r²SCAN+rVV10 predicts that Cu2HgSnTe2S2 in C2 has a number of 3d electrons per copper atom in filled states of 9.8, a Cu 3d-band center vs. E_F (occupied states) of -2.23 eV, a number of 5d electrons per mercury atom in filled states of 10, a Hg 5d-band center vs. E_F (occupied states) of -7.42 eV, a number of 5s electrons per tin atom in filled states of 1.4 and a Sn 5s-band center vs. E_F (occupied states) of -8.51 eV.
DFT-r2SCAN gives the magnesium palladium iridium oxide MgPdIr2O6 in Cmmm a ⟨ε_2^inter⟩ (800–2500 nm) of 5.8.
DFT-r2SCAN predicts that intermetallic LaNiRu2Ga4 in R-3m has an electronic density of states at the Fermi level N(E_F) of 0.56 per eV per atom.
DFT-r2SCAN predicts that the scandium zirconium tin carbide ScZrSnC in P63mc has a shear modulus of elasticity of 80.8 GPa, a modulus of elasticity of 197 GPa, a Poisson's ratio ν of 0.22, a crystallographic density D_x of 6.11 g/cc, a K of 117 GPa and a universal anisotropy index A^U of 0.04.
r²SCAN shifted to the HSE06 gap predicts that Ac2(CN2)Se2 in C2/m has a photon energy hν at the 1 per micron onset of direct absorption of 3.96 eV, a calculated absorption threshold measured from the band-gap energy of 0.25 eV, a photon energy hν at the 10 per micron onset of direct absorption of 4.32 eV, a direct optical absorption coefficient α at λ = 589 nm of 0.00 per μm and an ideal solar cell efficiency for a 0.5 μm thick absorber with direct absorption only of 0.1 %.
DFT-r2SCAN predicts that Y2NiAg3 in Pmm2 has a number of 4d electrons per yttrium atom in filled states of 2.1, an Y 4d-band center vs. E_F (occupied states) of -2.14 eV, a number of 3d electrons per nickel atom in filled states of 8.9, a Ni 3d-band center vs. E_F (occupied states) of -1.39 eV, a number of 4d electrons per silver atom in filled states of 9.8 and an Ag 4d-band center vs. E_F (occupied states) of -5.18 eV.
DFT-r2SCAN gives the tantalum copper germanide Ta5Cu4Ge4 in I4/m an average volume of tantalum atoms by Bader partitioning of 15.6 Å^3, an average volume of copper atoms by Bader partitioning of 12.0 Å^3 and an average volume of germanium atoms by Bader partitioning of 16.7 Å^3.
DFT-r2SCAN gives PtPb2 in I4/mcm an absorption cross section per unit volume of a small sphere in water from 400 to 700 nm of 12 μm²/μm³ and an absorption cross section per unit volume of a small sphere in water from 700 to 1350 nm of 3.5 μm²/μm³.